Simulation summary

compound; system; method; remark; k_ion (Maxwellian electrons, k_BT = 2 eV) [m³/s]; k_ion (Maxwellian electrons, k_BT = 3 eV) [m³/s]; k_ion (Maxwellian electrons, k_BT = 5 eV) [m³/s]; k_ion (Maxwellian electrons, k_BT = 10 eV) [m³/s]
gaseous GaCl2(OtBu); name: (tert-butoxo)dichlorogallium; binary-encounter-Bethe (BEB) theory on Hartree-Fock orbitals with an ωB97M-V threshold; not checked against measurements; 2.8e-16; 2.8e-15; 2.1e-14; 1.3e-13
gaseous GaMePh; name: methyl(phenyl)gallium; binary-encounter-Bethe (BEB) theory on Hartree-Fock orbitals with an ωB97M-V threshold; not checked against measurements; 1e-15; 5.9e-15; 3.1e-14; 1.4e-13
gaseous CuCl(SMe2); name: chloro(dimethyl sulfide)copper; binary-encounter-Bethe (BEB) theory on Hartree-Fock orbitals with an ωB97M-V threshold; "not checked against measurements; its ionization threshold is unsure; Hartree-Fock's electronic state may differ from DFT's"; 5.4e-16; 3.6e-15; 2.1e-14; 1e-13
gaseous BMe2(NEt2); name: (diethylamino)dimethylborane; binary-encounter-Bethe (BEB) theory on Hartree-Fock orbitals with an ωB97M-V threshold; not checked against measurements; 3.8e-16; 3.2e-15; 2.3e-14; 1.3e-13
gaseous SiH3(iBu); name: isobutylsilane; binary-encounter-Bethe (BEB) theory on Hartree-Fock orbitals with an ωB97M-V threshold; not checked against measurements; 2.1e-16; 2.2e-15; 1.7e-14; 9.7e-14
gaseous GeCl3(OEt); name: trichloro(ethoxy)germane; binary-encounter-Bethe (BEB) theory on Hartree-Fock orbitals with an ωB97M-V threshold; not checked against measurements; 1.9e-16; 2.1e-15; 1.8e-14; 1.1e-13
gaseous WF4(NH2); name: amidotetrafluorotungsten; binary-encounter-Bethe (BEB) theory on Hartree-Fock orbitals with an ωB97M-V threshold; "not checked against measurements; Hartree-Fock's electronic state may differ from DFT's"; 8.3e-17; 7e-16; 5.7e-15; 4.1e-14
gaseous V(O)Me; name: methyloxovanadium; binary-encounter-Bethe (BEB) theory on Hartree-Fock orbitals with an ωB97M-V threshold; "not checked against measurements; Hartree-Fock's electronic state may differ from DFT's"; 3e-16; 2.1e-15; 1.2e-14; 6e-14